First-principles data

With DFT-HSE06, we obtain for Ru on Zr's site in monoclinic ZrO2 (P21/c) (charge +2, spin 1, about C1 symmetry, nucleus: Zr with 7 O at 2.04 to 2.27 Å, 3.45 Å from the atom with the most spin) (remark: hardly checked against measurements for such a metal; the ground state is unsure; the isotropic part is numerically unsure by about 3 MHz; the isotropic part lacks core polarization) an isotropic ⁹¹Zr hyperfine coupling a of -5.04 MHz.